Computed values

formula, symmetry, case, method, result
cubic Ni₃InN, Pm-3m, -, DFT-r2SCAN, magnetic moment 0.0 μ_B/atom
ScTi2N2, Immm, (001) surface, DFT-r2SCAN, surface energy 2.1 J m-2
Sc4SiSe3, I4/mmm, -, DFT-PBEsol, smallest principal value of the phonon-limited resistivity tensor at room temperature 19.60 uOhm cm; maximum-to-minimum directional resistivity ratio 1.60; phonon contribution to the electrical resistivity at 77 K (Ziman formula) 2.77 uOhm cm; temperature coefficient of resistivity (TCR) due to electron-phonon scattering at room temperature 0.378 % per K; Drude scattering time τ at room temperature 12.2 fs; PBEsol plasma energy 4.23 eV
orthorhombic NiCu₃, Cmmm, -, DFT-r2SCAN, "ωp,mid/ωp,max (principal values) 1; fraction of incident solar radiation absorbed by a flat surface 26 %; visible light transmission (VLT) at 200 nm film thickness 0.00 %; −ε1/ε2 at 555 nm 0.85; spectral reflectance at 555 nm 67 %; reflectance contrast between polarisations at 555 nm 0 points"